First-principles data

r2SCAN+rVV10 predicts that a single Ar atom on freestanding graphene with one C monovacancy has a zero-point vibrational energy (ZPVE) correction at the penetration transition state, referenced to the free gas of 0.035 eV.

r2SCAN+rVV10 predicts that one CH4 molecule on free-standing monolayer h-BN with a four-atom hole (one N and its three neighbours) whose 6 rim atoms are replaced by O has a zero-point vibrational energy (ZPVE) correction at the penetration transition state, referenced to the free gas of 0.158 eV.

r2SCAN+rVV10 gives one Xe atom on free-standing monolayer h-BN with a four-atom hole (one N and its three neighbours) whose 6 rim atoms are replaced by O a zero-point vibrational energy (ZPVE) correction at the penetration transition state, referenced to the free gas of 0.019 eV.

r2SCAN+rVV10 gives a free-standing graphene sheet with a six-atom vacancy (one ring), N substituted at its 6 edge sites and one H₂ molecule on top (remark: the molecule can also react with the sheet) a zero-point vibrational energy (ZPVE) correction at the penetration transition state, referenced to the free gas of 0.089 eV.